First-principles data

formula & symmetry & case & method & largest spin moment on one atom [μB] \\
\hline
RuAgF6 & P-31c & at 10 GPa & DFT-r2SCAN & 1.684 \\